DFT results

r²SCAN run on Hg2Cs3F9 (#164) finished: shear modulus G = 10.2 GPa, Young modulus = 26.8 GPa, Poisson's ratio ν = 0.31, mass per unit volume = 5.67 g/cm3, B = 23.2 GPa, A^U = 0.09
r²SCAN run on C15 Al2La finished: shear modulus G = 48.4 GPa, Young modulus = 118 GPa, Poisson's ratio ν = 0.22, mass per unit volume = 4.76 g/cm3, B = 70.1 GPa, A^U = 0.11; vs measured: density 4.74 g/cm³ (X-ray density), bulk modulus 69 GPa
r2SCAN+U+rVV10 run on TiCs3Cl6 (#15) finished: shear modulus G = 8.4 GPa, Young modulus = 22.1 GPa, Poisson's ratio ν = 0.31, mass per unit volume = 3.41 g/cm3, B = 19.4 GPa, A^U = 0.17
r²SCAN run on Ru2Mo (#12) finished: shear modulus G = 147 GPa, Young modulus = 380 GPa, Poisson's ratio ν = 0.29, mass per unit volume = 11.6 g/cm3, B = 306 GPa, A^U = 0.07
r²SCAN run on InNb4C2As (#187) finished: shear modulus G = 104 GPa, Young modulus = 261 GPa, Poisson's ratio ν = 0.26, mass per unit volume = 8.03 g/cm3, B = 182 GPa, A^U = 0.45
r2SCAN+rVV10 run on α-Hg3K2Ge2S8 finished: shear modulus G = 12.5 GPa, Young modulus = 31.8 GPa, Poisson's ratio ν = 0.28, mass per unit volume = 4.70 g/cm3, B = 23.2 GPa, A^U = 0.31; vs measured: density 4.674 g/cm³ (α, orthorhombic, from X-ray cell)
r²SCAN run on AlLaSi (#109) finished: shear modulus G = 58.7 GPa, Young modulus = 142 GPa, Poisson's ratio ν = 0.21, mass per unit volume = 4.67 g/cm3, B = 80.7 GPa, A^U = 0.32
r²SCAN run on LaCa2SrS4 (#10) finished: shear modulus G = 40.5 GPa, Young modulus = 100 GPa, Poisson's ratio ν = 0.24, mass per unit volume = 3.66 g/cm3, B = 63.6 GPa, A^U = 0.63
r2SCAN+rVV10 run on C10H7NS (#2) finished: shear modulus G = 4.8 GPa, Young modulus = 12.5 GPa, Poisson's ratio ν = 0.31, mass per unit volume = 1.41 g/cm3, B = 10.4 GPa, A^U = 4.3
r²SCAN run on Ga2SeS2 (#9) finished: shear modulus G = 26.0 GPa, Young modulus = 63.1 GPa, Poisson's ratio ν = 0.21, mass per unit volume = 4.07 g/cm3, B = 35.5 GPa, A^U = 0.46
r²SCAN run on V3B4 (#71) finished: shear modulus G = 249 GPa, Young modulus = 582 GPa, Poisson's ratio ν = 0.17, mass per unit volume = 5.51 g/cm3, B = 292 GPa, A^U = 0.09; vs measured: density 5.35 g/cm³ (Cr3B4 type)
r²SCAN run on Al2Pt2PdZr3Mg (#38) finished: shear modulus G = 46.2 GPa, Young modulus = 125 GPa, Poisson's ratio ν = 0.36, mass per unit volume = 8.64 g/cm3, B = 145 GPa, A^U = 3.9